## rhombohedral Si6BAs in No. 160
r²SCAN results
bulk modulus: 102 GPa

## rhombohedral Sc2MoAs2S2 in No. 160
r²SCAN results
bulk modulus: 36 GPa

## Ta in Im-3m
r²SCAN results
bulk modulus: 204 GPa
measured: bulk modulus 200 GPa (298 K, isothermal)

## tetragonal CaLaInO2 in No. 107
r²SCAN results
bulk modulus: 36 GPa